{"formula": "InGa2AlSe6", "sg": "C2/c", "xc": "r2SCAN+rVV10", "mean Bader basin volume (In) [Å³]": 16.6, "mean Bader basin volume (Ga) [Å³]": 14.5, "mean Bader basin volume (Al) [Å³]": 6.0, "mean Bader basin volume (Se) [Å³]": 30.7}
{"formula": "BiBaBS4", "sg": "P2_1/m, #11", "xc": "DFT (r2SCAN)", "mean Bader basin volume (Ba) [Å³]": 26.9, "mean Bader basin volume (Bi) [Å³]": 21.4, "mean Bader basin volume (B) [Å³]": 3.7, "mean Bader basin volume (S) [Å³]": 27.7}
{"formula": "Bi2MoS", "sg": "C2/m, #12", "xc": "r2SCAN+rVV10", "mean Bader basin volume (Mo) [Å³]": 14.7, "mean Bader basin volume (Bi) [Å³]": 31.9, "mean Bader basin volume (S) [Å³]": 23.4}
{"formula": "Al8Cu4Tb", "sg": "I4/mmm, #139", "xc": "DFT (r2SCAN)", "mean Bader basin volume (Tb) [Å³]": 17.3, "mean Bader basin volume (Cu) [Å³]": 18.4, "mean Bader basin volume (Al) [Å³]": 13.0}
{"formula": "Ni6AuZn2", "sg": "C2/m", "xc": "DFT (r2SCAN)", "mean Bader basin volume (Ni) [Å³]": 11.2, "mean Bader basin volume (Au) [Å³]": 17.5, "mean Bader basin volume (Zn) [Å³]": 10.7}
{"formula": "AcNaOBr2", "sg": "P4/nmm, #129", "xc": "r2SCAN+rVV10", "mean Bader basin volume (Na) [Å³]": 9.6, "mean Bader basin volume (Ac) [Å³]": 22.9, "mean Bader basin volume (O) [Å³]": 13.7, "mean Bader basin volume (Br) [Å³]": 39.2}
{"formula": "C10H16Ag2Br4N4", "sg": "P21/c", "xc": "r2SCAN+rVV10", "mean Bader basin volume (Ag) [Å³]": 23.0, "mean Bader basin volume (C) [Å³]": 9.9, "mean Bader basin volume (N) [Å³]": 11.2, "mean Bader basin volume (H) [Å³]": 5.8, "mean Bader basin volume (Br) [Å³]": 37.0}
{"formula": "NbLaCa2O6", "sg": "P2_1/c, #14", "xc": "DFT (r2SCAN)", "mean Bader basin volume (Ca) [Å³]": 12.1, "mean Bader basin volume (La) [Å³]": 18.4, "mean Bader basin volume (Nb) [Å³]": 8.9, "mean Bader basin volume (O) [Å³]": 14.7}